First-principles data

BHOC(CH3)(CHC(CH3)(O)) adsorbed on Pt(111) | rev-vdW-DF2 | shortest interfacial B–Pt bond, adsorbate B to surface Pt 2.16 Å | shortest interfacial C–Pt bond, adsorbate C to surface Pt 2.10 Å | shortest interfacial O–Pt bond, adsorbate O to surface Pt 2.18 Å | B–H bond length in the adsorbate 1.22 Å | B–O bond length in the adsorbate 1.38 Å | max. O-C bond length (adsorbate) 1.41 Å